Computed values

Task: estimate the RPBE//r²SCAN+rVV10 result for a neutral Pb atom on Si's site in adsorbate-free Si(001)-(2×1) strained biaxially by +1.5% in the surface plane (in-plane supercell area 2.44 nm²) (remark: r2SCAN+rVV10 missed its lab check).
Answer: segregation energy from the ninth atomic layer to the top atomic layer (negative if favourable) -1.82 eV, segregation energy from the ninth atomic layer to the second atomic layer (negative if favourable) -0.55 eV, segregation energy from the ninth atomic layer to the third atomic layer (between the dimer rows) (negative if favourable) -0.46 eV, segregation energy from the ninth atomic layer to the fourth atomic layer (between the dimer rows) (negative if favourable) -0.32 eV, segregation energy from the ninth atomic layer to the fourth atomic layer (under a dimer row) (negative if favourable) 0.05 eV and segregation energy from the ninth atomic layer to the sixth atomic layer (negative if favourable) -0.03 eV